According to ωB97X-D3(BJ), gaseous FeF2(CO)3⁺ (sextet, cation of: tricarbonyldifluoroiron) (remark: a ground state's spin is unsure) has a ρ_spin per CO ligand (Hirshfeld) of 0.07.